[DFT (PBEsol)] CaCeFe2O6 (No. 155), under 2 GPa: total magnetic moment per atom = 0.53 μB per atom
[DFT (PBEsol)] ordered CdSe0.5Te0.5 (No. 156), under biaxial strain of +0.8% in the (0001) plane: ε⊥ (normal to the (0001) plane) = -0.672 %